Relaxed structures from a DFT study of interstitial H near the interface of Al2O3 on Ge(001)

They can include metastable forms and reference structures, such as a clean host or a free molecule. Learned potentials proposed many of the starting structures, and made any amorphous part.

A periodic cell (Al52Ge96H5O90, charge -1), relaxed in r2SCAN:
243
Lattice="11.3521 0 0 0 11.3521 0 0.9681 0.4424 29.8057" pbc="T T T"
O 8.52 8.775 0.084
Ge 5.024 10.586 0.43
Ge 2.068 1.969 0.519
Ge 4.403 4.24 0.484
Ge 7.492 1.429 0.7
Ge 10.592 4.888 0.726
Ge 1.074 6.547 0.814
Ge 7.465 7.466 0.836
Ge 9.883 9.727 0.879
Ge 3.356 0.33 1.895
Ge 5.981 2.944 1.917
Ge 0.294 3.04 1.905
Ge 3.077 5.745 1.954
Ge 5.829 8.81 1.982
Ge 8.85 5.865 2.098
Ge 0.241 8.48 2.071
Ge 8.772 0.068 2.203
Ge 1.756 10.129 3.218
Ge 4.465 7.26 3.329
Ge 10.285 1.563 3.381
Ge 7.341 4.419 3.367
Ge 4.639 1.605 3.502
Ge 1.755 4.308 3.458
Ge 7.333 10.004 3.549
Ge 10.189 7.238 3.622
Ge 0.359 0.143 4.767
Ge 8.802 2.979 4.777
Ge 5.931 5.859 4.775
Ge 3.082 8.686 4.758
Ge 5.981 0.136 4.914
Ge 3.156 2.951 4.903
Ge 0.314 5.749 4.869
Ge 8.769 8.649 4.977
Ge 4.553 4.434 6.249
Ge 1.699 7.247 6.236
Ge 4.514 10.053 6.239
Ge 10.252 10.117 6.244
Ge 1.723 1.52 6.278
Ge 7.419 1.57 6.273
Ge 10.216 4.357 6.252
Ge 7.339 7.2 6.301
Ge 8.837 0.156 7.693
Ge 0.279 2.95 7.674
Ge 5.967 2.994 7.657
Ge 3.128 5.836 7.668
Ge 8.795 5.773 7.664
Ge 0.272 8.652 7.655
Ge 5.931 8.653 7.677
Ge 3.125 11.45 7.679
Ge 4.546 1.538 9.067
Ge 10.236 1.56 9.13
Ge 1.711 4.386 9.085
Ge 7.393 4.374 9.091
Ge 4.535 7.24 9.101
Ge 10.206 7.213 9.071
Ge 1.699 10.046 9.079
Ge 7.38 10.066 9.086
Ge 3.107 2.917 10.502
Ge 8.777 2.96 10.523
Ge 5.98 5.82 10.472
Ge 11.641 5.816 10.502
Ge 3.1 8.641 10.501
Ge 8.784 8.614 10.501
Ge 5.973 11.505 10.507
Ge 11.677 11.481 10.498
Ge 4.566 4.373 11.83
Ge 10.212 10.078 11.846
Ge 10.225 4.372 11.9
Ge 4.491 10.094 11.884
Ge 1.701 1.519 11.996
Ge 7.369 1.559 11.976
Ge 7.349 7.209 11.963
Ge 1.69 7.259 11.95
Ge 3.152 5.743 13.23
Ge 8.785 5.728 13.345
Ge 5.86 8.66 13.303
Ge 11.668 8.791 13.333
Ge 8.892 11.502 13.3
Ge 11.471 2.833 13.365
Ge 5.948 3.045 13.359
Ge 3.119 11.411 13.438
Ge 1.711 4.281 14.561
Ge 10.24 7.277 14.61
Ge 7.31 10.148 14.604
Ge 4.534 7.109 14.72
Ge 4.636 1.512 14.772
Ge 10.492 1.131 14.942
Ge 7.566 4.168 14.896
Ge 1.559 10.203 15.003
Ge 11.748 5.856 15.844
Ge 8.571 8.544 15.9
Ge 6.54 0.635 16.003
Ge 6.372 5.998 15.965
Ge 8.55 2.179 16.146
Ge 2.978 2.8 16.058
Ge 2.798 8.283 16.073
O 7.544 7.242 16.652
O 1.456 7.028 16.859
H 11 5.156 16.993
O 1.713 2.013 17.152
O 3.632 8.955 17.445
O 9.105 9.508 17.418
Ge 1.803 11.273 17.446
H 6.113 11.591 17.408
O 6.228 3.306 17.512
O 3.443 3.752 17.506
H 10.025 9.884 17.454
O 5.727 5.939 17.671
O 8.782 2.383 17.94
O 11.58 10.649 18.095
Al 5.014 4.32 18.182
O 6.523 9.118 18.204
Al 1.821 3.221 18.563
Al 1.005 6.714 18.622
Al 6.573 7.311 18.561
Al 4.802 9.161 18.678
Al 7.034 2.486 18.872
O 1.755 5.111 18.862
O 11.432 3.075 19.044
Al 8.273 9.296 19.087
O 5.785 1.319 19.235
O 10.75 6.154 19.352
O 8.12 7.498 19.4
O 1.304 8.216 19.372
Al 9.882 2.21 19.521
O 5.077 7.687 19.609
Al 11.69 9.64 19.557
O 4.492 4.718 19.797
O 10.013 9.072 19.872
O 4.462 10.395 19.901
O 8.199 1.762 20.148
O 6.943 3.826 20.099
Al 11.176 4.544 20.117
O 7.669 10.601 20.093
O 2.548 3.015 20.204
Al 6.015 11.333 20.222
Al 2.796 4.896 20.357
Al 9.765 7.339 20.357
O 10.312 0.657 20.575
O 9.731 3.715 20.684
O 1.374 10.654 20.746
O 3.023 6.516 21.145
Al 3.128 10.475 21.095
Al 5.68 4.421 21.175
Al 8.574 0.339 21.304
O 1.092 4.932 21.312
Al 4.56 7.505 21.305
Al 8.167 3.198 21.363
Al 11.648 0.439 21.677
O 5.659 6.122 21.711
O 11.164 7.328 21.737
Al 2.732 2.413 21.872
Al 1.419 6.584 21.931
O 8.766 6.95 21.852
O 3.445 0.661 22.02
O 3.532 8.992 22.013
O 6.212 11.502 22.002
O 4.54 3.349 22.073
O 6.254 8.492 22.147
O 0.979 1.906 22.318
Al 7.071 6.94 22.339
O 8.61 1.754 22.464
O 7.27 4.273 22.471
O 8.504 10.372 22.672
Al 4.887 0.603 23.088
Al 10.035 7.098 23.083
Al 6.76 9.891 23.101
O 11.268 10.901 23.174
O 2.567 3.258 23.512
O 1.706 6.71 23.602
Al 4.286 3.49 23.828
Al 3.849 9.072 23.775
O 5.1 10.383 23.898
Al 0.884 2.698 24.047
O 7.382 6.463 24.021
Al 9.741 10.274 23.984
Al 8.806 1.875 24.166
Al 7.114 4.593 24.183
O 9.998 8.471 24.184
O 4.82 1.852 24.317
O 10.371 5.793 24.267
O 10.269 2.887 24.395
O 4.432 7.605 24.399
O 5.292 4.787 24.57
O 2.576 10.019 24.648
Al 1.038 10.919 24.578
O 7.353 2.757 24.664
Al 12.12 5.926 24.741
O 7.148 9.161 24.849
O 9.011 11.635 24.968
O 1.307 1.241 25.062
O 0.851 4.234 25.19
Al 9.931 4.379 25.398
Al 7.641 7.514 25.403
Al 4.911 6.36 25.458
O 11.201 10.079 25.597
O 8.161 4.713 25.738
Al 10.72 8.267 25.955
Al 5.166 1.501 26.061
O 6.569 0.412 26.193
O 12.021 6.986 26.159
Al 6.421 10.01 26.284
Al 7.296 3.246 26.406
O 9.048 7.669 26.432
Al 3.25 10.149 26.371
O 3.722 0.583 26.45
O 6.339 6.921 26.497
O 2.767 3.096 26.642
O 3.783 5.886 26.736
Al 8.395 11.724 26.725
Al 2.126 1.442 26.762
O 5.617 3.014 26.856
Al 0.921 3.832 26.968
O 2.771 8.505 26.966
O 4.885 9.615 26.977
O 8.463 2.162 27.068
O 10.454 4.031 27.056
O 1.699 10.969 27.232
Al 2.155 6.828 27.278
O 7.924 9.997 27.329
Al 11.269 10.583 27.444
O 11.955 2.167 27.52
O 9.997 0.408 27.553
Al 3.5 4.331 27.598
O 10.723 8.919 27.676
Al 10.148 2.277 27.802
O 1.795 5.079 27.866
Al 8.986 8.7 27.964
Al 6.398 6.843 28.298
Al 3.883 8.619 28.445
O 6.258 5.201 28.886
O 8.001 7.484 28.908
H 5.549 10.547 28.881
O 2.64 1.361 28.983
O 2.545 7.333 28.978
Al 2.138 11.048 29.002
O 5.245 7.797 29.096
H 10.981 5.07 29.155
O 11.77 10.822 29.313
O 3.969 3.774 29.364
O 9.68 2.58 29.494
O 3.293 9.923 29.466
O 7.33 0.754 29.68

A periodic cell (Al52Ge96H5O90, net moment 1 μB), relaxed in r2SCAN:
243
Lattice="11.3521 0 0 0 11.3521 0 0.9681 0.4424 29.8057" pbc="T T T"
O 8.512 8.76 0.086
Ge 5.017 10.594 0.429
Ge 2.051 1.949 0.513
Ge 4.39 4.224 0.485
Ge 7.485 1.427 0.702
Ge 10.581 4.9 0.725
Ge 1.063 6.552 0.816
Ge 7.455 7.463 0.86
Ge 9.872 9.721 0.883
Ge 3.353 0.345 1.895
Ge 5.983 2.956 1.914
Ge 0.289 3.05 1.893
Ge 3.078 5.762 1.938
Ge 5.828 8.831 1.982
Ge 8.853 5.881 2.11
Ge 0.243 8.495 2.069
Ge 8.774 0.079 2.2
Ge 1.749 10.161 3.207
Ge 4.458 7.288 3.319
Ge 10.284 1.588 3.371
Ge 1.753 4.335 3.439
Ge 7.336 4.444 3.362
Ge 4.636 1.633 3.494
Ge 7.33 10.032 3.545
Ge 10.191 7.268 3.622
Ge 3.083 8.733 4.739
Ge 0.366 0.185 4.763
Ge 8.81 3.017 4.759
Ge 5.937 5.903 4.762
Ge 5.987 0.178 4.901
Ge 3.164 2.998 4.885
Ge 0.324 5.787 4.855
Ge 8.778 8.693 4.967
Ge 7.427 1.622 6.247
Ge 10.221 4.405 6.231
Ge 4.557 4.489 6.231
Ge 1.702 7.305 6.208
Ge 4.514 10.107 6.22
Ge 10.254 10.166 6.239
Ge 1.737 1.579 6.261
Ge 7.347 7.253 6.285
Ge 0.299 3.02 7.648
Ge 5.992 3.062 7.626
Ge 8.814 5.838 7.642
Ge 3.143 5.92 7.634
Ge 0.29 8.711 7.641
Ge 5.939 8.718 7.649
Ge 3.152 0.177 7.665
Ge 8.839 0.222 7.674
Ge 4.587 1.628 9.05
Ge 1.725 4.487 9.041
Ge 1.714 10.133 9.043
Ge 10.245 1.638 9.086
Ge 7.395 4.461 9.062
Ge 4.542 7.326 9.076
Ge 10.222 7.274 9.058
Ge 7.367 10.144 9.06
Ge 11.687 0.219 10.448
Ge 3.161 3.064 10.437
Ge 5.987 5.911 10.449
Ge 8.782 8.694 10.449
Ge 5.99 0.239 10.518
Ge 8.801 3.058 10.471
Ge 11.674 5.898 10.499
Ge 3.128 8.752 10.467
Ge 4.585 4.502 11.842
Ge 10.218 10.153 11.773
Ge 1.749 1.656 11.858
Ge 7.444 1.653 11.939
Ge 10.253 4.429 11.876
Ge 7.348 7.309 11.926
Ge 1.75 7.364 11.914
Ge 4.495 10.185 11.902
Ge 9.001 0.273 13.274
Ge 11.557 2.899 13.298
Ge 5.977 3.109 13.296
Ge 3.191 5.914 13.275
Ge 8.867 5.89 13.283
Ge 5.901 8.781 13.321
Ge 11.661 8.866 13.254
Ge 3.084 0.245 13.364
Ge 1.675 4.446 14.501
Ge 7.415 10.271 14.549
Ge 10.226 7.455 14.62
Ge 4.559 1.687 14.709
Ge 7.525 4.409 14.751
Ge 4.52 7.344 14.803
Ge 1.214 10.661 14.761
Ge 10.578 1.272 14.96
Ge 11.59 5.886 15.823
Ge 6.349 0.583 15.914
Ge 3.128 3.221 15.985
Ge 6.4 6.233 15.963
Ge 8.642 8.765 15.98
Ge 2.397 8.304 16.075
Ge 7.777 2.564 16.498
O 7.648 7.384 16.57
O 4.064 4.491 16.75
H 10.789 5.088 16.869
O 1.21 7.002 17.003
O 2.166 2.422 17.248
Ge 2.031 10.952 17.32
H 5.894 11.494 17.293
O 9.216 9.566 17.459
O 6.388 3.234 17.586
O 3.084 9.201 17.557
O 6.043 5.986 17.747
H 10.93 10.011 17.674
O 6.109 9.104 17.947
O 8.661 2.286 18.071
Al 5.182 4.464 18.068
O 11.808 10.107 18.131
Al 6.52 7.497 18.59
Al 4.517 9.105 18.632
Al 1.626 3.119 18.713
Al 0.94 6.485 18.706
O 1.816 4.942 18.786
Al 6.973 2.327 19.068
O 11.286 2.962 19.133
Al 8.595 9.332 19.096
O 5.731 1.153 19.195
O 10.647 5.993 19.381
O 8.09 7.629 19.391
Al 9.756 2.085 19.625
O 4.931 7.674 19.591
O 4.499 4.562 19.672
O 1.373 7.831 19.709
Al 11.836 9.316 19.764
O 4.342 10.329 19.901
O 10.133 8.951 19.976
O 7.668 10.464 20.052
O 2.497 2.913 20.249
O 6.904 3.699 20.181
Al 11.019 4.426 20.24
Al 5.985 11.136 20.151
O 8.095 1.622 20.29
Al 2.825 4.769 20.329
Al 9.702 7.225 20.397
O 10.229 0.545 20.602
O 9.629 3.575 20.816
O 1.359 10.532 20.791
Al 5.616 4.344 21.16
O 1.048 4.882 21.234
O 3.076 6.324 21.201
Al 3.113 10.411 21.174
Al 4.524 7.422 21.313
Al 8.431 11.562 21.41
Al 8.078 3.07 21.505
O 5.661 6.046 21.619
Al 11.575 0.342 21.695
O 11.075 7.205 21.749
Al 1.398 6.55 21.834
Al 2.68 2.324 21.916
O 8.7 6.827 21.854
O 6.216 11.399 21.936
O 3.482 8.892 22.032
O 3.431 0.597 22.054
O 4.45 3.333 22.063
O 6.198 8.385 22.164
O 0.926 1.81 22.325
Al 7.02 6.833 22.363
O 7.185 4.187 22.539
O 8.546 1.628 22.568
O 8.45 10.243 22.721
Al 4.914 0.533 23.067
Al 9.973 7.001 23.106
Al 6.72 9.749 23.154
O 11.225 10.803 23.187
O 2.523 3.157 23.538
O 1.635 6.661 23.529
Al 4.243 3.431 23.838
Al 3.811 8.991 23.794
O 5.079 10.307 23.867
O 7.345 6.388 24.046
Al 9.712 10.181 24.032
Al 0.835 2.622 24.078
Al 7.068 4.516 24.247
O 9.952 8.378 24.202
O 4.841 1.796 24.285
Al 8.782 1.793 24.259
O 10.331 5.708 24.278
O 10.24 2.816 24.429
O 4.409 7.525 24.398
O 5.246 4.722 24.593
O 2.553 9.958 24.647
Al 1.008 10.844 24.591
O 7.334 2.696 24.728
Al 12.101 5.866 24.705
O 7.109 9.073 24.884
O 8.99 11.54 25.013
O 1.268 1.166 25.07
O 0.83 4.179 25.184
Al 9.901 4.322 25.424
Al 7.627 7.432 25.437
Al 4.887 6.302 25.483
O 11.171 9.998 25.603
O 8.13 4.663 25.784
Al 10.704 8.187 25.975
Al 5.165 1.443 26.05
O 12.013 6.919 26.133
O 6.557 11.694 26.208
Al 6.411 9.942 26.326
O 3.708 0.536 26.42
Al 3.23 10.101 26.375
Al 7.281 3.193 26.471
O 6.315 6.861 26.518
O 9.033 7.601 26.463
O 2.753 3.051 26.632
Al 2.115 1.394 26.761
O 3.757 5.837 26.751
Al 8.381 11.653 26.772
O 5.597 2.944 26.876
Al 0.903 3.787 26.968
O 2.753 8.452 26.952
O 4.861 9.563 26.982
O 8.461 2.096 27.084
O 10.44 3.98 27.07
O 1.69 10.919 27.229
Al 2.135 6.777 27.277
O 7.912 9.932 27.359
O 11.945 2.116 27.513
Al 11.263 10.518 27.461
Al 3.473 4.283 27.608
O 9.992 11.697 27.576
O 10.725 8.848 27.69
Al 10.148 2.221 27.816
O 1.77 5.029 27.873
Al 8.987 8.643 27.995
Al 6.391 6.8 28.32
Al 3.866 8.571 28.441
O 6.253 5.152 28.878
O 7.99 7.444 28.939
H 5.524 10.552 28.886
O 2.636 1.328 28.977
O 2.526 7.298 28.969
Al 2.135 11.015 29.005
O 5.229 7.754 29.101
H 10.961 5.097 29.155
O 11.768 10.784 29.308
O 3.955 3.751 29.366
O 9.683 2.559 29.496
O 3.287 9.883 29.456
O 7.324 0.756 29.67

A periodic cell (Al52Ge96H5O90, charge +1), relaxed in r2SCAN:
243
Lattice="11.3521 0 0 0 11.3521 0 0.9681 0.4424 29.8057" pbc="T T T"
O 8.508 8.753 0.092
Ge 5.012 10.583 0.423
Ge 2.049 1.943 0.512
Ge 4.39 4.217 0.484
Ge 7.48 1.417 0.702
Ge 10.576 4.885 0.719
Ge 1.058 6.539 0.817
Ge 7.45 7.452 0.856
Ge 9.869 9.712 0.885
Ge 3.348 0.329 1.891
Ge 5.976 2.942 1.913
Ge 0.282 3.038 1.89
Ge 3.073 5.747 1.938
Ge 5.818 8.816 1.978
Ge 8.848 5.865 2.105
Ge 0.238 8.479 2.068
Ge 8.766 0.065 2.201
Ge 1.746 10.141 3.204
Ge 4.451 7.272 3.316
Ge 10.277 1.572 3.369
Ge 1.747 4.318 3.437
Ge 7.332 4.426 3.359
Ge 4.63 1.615 3.491
Ge 7.322 10.015 3.541
Ge 10.184 7.25 3.618
Ge 3.075 8.71 4.742
Ge 0.359 0.163 4.755
Ge 8.801 2.999 4.76
Ge 5.928 5.883 4.757
Ge 5.978 0.158 4.899
Ge 3.156 2.977 4.881
Ge 0.316 5.766 4.852
Ge 8.77 8.673 4.962
Ge 7.417 1.599 6.248
Ge 10.215 4.385 6.229
Ge 4.55 4.466 6.226
Ge 1.694 7.276 6.212
Ge 4.508 10.084 6.218
Ge 10.249 10.143 6.23
Ge 1.729 1.553 6.251
Ge 7.339 7.231 6.275
Ge 0.29 2.988 7.638
Ge 5.976 3.037 7.628
Ge 8.803 5.817 7.636
Ge 3.135 5.884 7.637
Ge 0.277 8.686 7.64
Ge 5.933 8.689 7.643
Ge 3.141 0.152 7.659
Ge 8.834 0.195 7.668
Ge 4.566 1.599 9.049
Ge 1.716 4.438 9.039
Ge 1.706 10.104 9.038
Ge 10.237 1.612 9.082
Ge 7.388 4.437 9.054
Ge 4.537 7.295 9.069
Ge 10.202 7.254 9.057
Ge 7.364 10.115 9.05
Ge 11.68 0.191 10.447
Ge 5.983 5.882 10.448
Ge 5.985 0.21 10.499
Ge 3.138 3.015 10.462
Ge 8.791 3.03 10.465
Ge 11.653 5.854 10.474
Ge 3.124 8.722 10.457
Ge 8.766 8.675 10.466
Ge 4.588 4.459 11.831
Ge 10.21 10.143 11.781
Ge 1.732 1.587 11.902
Ge 7.426 1.626 11.921
Ge 10.241 4.399 11.869
Ge 1.74 7.31 11.871
Ge 7.337 7.273 11.941
Ge 4.505 10.149 11.879
Ge 3.166 5.858 13.243
Ge 11.625 8.771 13.206
Ge 8.971 0.259 13.284
Ge 11.526 2.871 13.32
Ge 5.963 3.065 13.298
Ge 8.86 5.852 13.291
Ge 5.882 8.759 13.333
Ge 3.116 11.524 13.379
Ge 1.683 4.401 14.504
Ge 10.209 7.424 14.627
Ge 7.394 10.252 14.565
Ge 4.559 1.645 14.73
Ge 7.505 4.381 14.738
Ge 4.495 7.27 14.775
Ge 1.357 10.374 14.773
Ge 10.481 1.306 14.978
Ge 11.661 5.916 15.797
Ge 6.351 0.564 15.945
Ge 3.144 3.199 16
Ge 6.398 6.216 15.992
Ge 8.644 8.76 15.981
Ge 2.546 8.343 16.081
Ge 7.783 2.549 16.506
O 7.669 7.354 16.524
O 4.079 4.471 16.761
H 10.931 5.192 16.945
O 1.345 7.085 16.906
O 2.164 2.414 17.262
Ge 1.987 11.01 17.303
H 5.903 11.482 17.327
O 3.131 9.251 17.55
O 9.217 9.561 17.459
O 6.405 3.241 17.583
H 10.906 10.082 17.665
O 6.05 5.988 17.77
O 6.125 9.072 17.942
O 8.674 2.287 18.071
Al 5.194 4.457 18.089
O 11.78 10.211 18.127
Al 0.979 6.54 18.65
Al 1.631 3.151 18.714
Al 6.507 7.488 18.651
Al 4.541 9.126 18.651
O 1.833 4.983 18.762
Al 6.986 2.342 19.076
O 11.29 2.997 19.117
Al 8.587 9.341 19.101
O 5.738 1.174 19.192
O 10.688 6.039 19.358
O 8.099 7.633 19.396
Al 9.77 2.107 19.631
O 4.928 7.694 19.617
O 1.394 7.921 19.585
O 4.506 4.587 19.683
Al 11.833 9.369 19.748
O 4.353 10.357 19.904
O 10.137 8.977 19.974
O 7.667 10.483 20.051
O 2.505 2.94 20.241
O 6.905 3.721 20.176
Al 11.025 4.462 20.221
Al 5.99 11.172 20.17
O 8.105 1.643 20.294
Al 2.83 4.799 20.323
Al 9.732 7.248 20.396
O 10.241 0.567 20.6
O 9.632 3.61 20.8
O 1.368 10.567 20.781
Al 5.627 4.362 21.179
O 1.057 4.88 21.227
O 3.061 6.359 21.195
Al 3.119 10.434 21.181
Al 4.525 7.447 21.343
Al 8.44 11.582 21.419
Al 8.09 3.093 21.507
O 5.667 6.069 21.624
Al 11.583 0.366 21.703
O 11.113 7.215 21.749
O 8.725 6.845 21.849
Al 2.684 2.352 21.919
Al 1.409 6.512 21.891
O 6.227 11.434 21.945
O 3.488 8.918 22.04
O 3.439 0.622 22.054
O 4.449 3.354 22.07
O 6.213 8.406 22.163
O 0.932 1.834 22.326
Al 7.038 6.853 22.361
O 7.182 4.202 22.534
O 8.564 1.652 22.568
O 8.458 10.262 22.724
Al 4.918 0.557 23.076
Al 9.993 7.013 23.109
Al 6.731 9.765 23.166
O 11.235 10.818 23.188
O 2.522 3.181 23.543
O 1.664 6.63 23.57
Al 4.241 3.449 23.848
Al 3.82 9.015 23.804
O 5.087 10.327 23.868
O 7.361 6.401 24.04
Al 9.722 10.196 24.04
Al 0.838 2.635 24.089
Al 7.071 4.532 24.248
O 9.966 8.39 24.199
O 4.836 1.814 24.295
Al 8.783 1.807 24.265
O 10.339 5.717 24.281
O 10.242 2.828 24.437
O 4.419 7.538 24.384
O 5.25 4.741 24.591
Al 1.012 10.856 24.598
O 7.334 2.712 24.726
Al 12.099 5.865 24.74
O 2.556 9.968 24.655
O 7.112 9.085 24.887
O 8.987 11.553 25.016
O 1.272 1.177 25.076
O 0.826 4.18 25.205
Al 9.902 4.329 25.436
Al 7.627 7.441 25.438
Al 4.882 6.317 25.481
O 11.166 10.013 25.604
O 8.13 4.676 25.787
Al 10.705 8.199 25.98
Al 5.158 1.454 26.06
O 12.008 6.928 26.153
O 6.553 11.706 26.213
Al 6.411 9.953 26.331
O 3.706 0.541 26.429
Al 3.229 10.107 26.386
Al 7.276 3.206 26.472
O 6.312 6.87 26.515
O 9.033 7.613 26.46
O 2.752 3.054 26.639
O 3.755 5.843 26.747
Al 2.114 1.399 26.772
Al 8.376 11.665 26.776
O 5.59 2.962 26.878
Al 0.904 3.789 26.986
O 2.756 8.456 26.959
O 4.862 9.568 26.986
O 8.455 2.109 27.088
O 10.439 3.987 27.084
O 1.686 10.922 27.234
Al 2.137 6.78 27.286
O 7.909 9.942 27.363
O 11.943 2.119 27.526
Al 11.257 10.531 27.465
Al 3.484 4.284 27.606
O 9.986 11.708 27.582
O 10.72 8.862 27.693
Al 10.143 2.229 27.823
O 1.778 5.031 27.884
Al 8.982 8.651 27.994
Al 6.386 6.802 28.318
Al 3.865 8.574 28.449
O 6.247 5.154 28.878
O 7.988 7.444 28.935
H 5.521 10.545 28.878
O 2.636 1.325 28.976
O 2.524 7.303 28.977
Al 2.13 11.013 29.009
O 5.228 7.756 29.108
H 10.952 5.08 29.151
O 11.763 10.788 29.317
O 3.957 3.743 29.371
O 9.679 2.559 29.506
O 3.284 9.885 29.466
O 7.32 0.747 29.671
